r²SCAN-D4//ωB97X-D3(BJ) predicts that the process RhOBr(g) + e⁻ → RhBr(g) + O⁺(g) + 2e⁻ (remark: not checked against measurements) has a 0 K thermochemical threshold energy of 17.97 eV. PBE0-D3(BJ)//ωB97X-D3(BJ) predicts that the gas-phase dissociative ionization e⁻ + HNEt2 → CH3CH2NHCH2 + CH3⁺ + 2 e⁻ (parent molecule: diethylamine) has a 0 K thermochemical threshold energy of 13.34 eV.